Simulation summary

Task: estimate the r2SCAN with hybrid band edges result for the single-layer tungsten diselenide–MgO<sub>0.61</sub>N<sub>0.26</sub> interface (remark: a learned potential made the glass; this method failed its lab check).
Answer: ΔE<sub>c</sub> (insulator minus the semiconductor) 1.495 eV and ΔE<sub>v</sub> (barrier for holes from the semiconductor into the insulator) -0.004 eV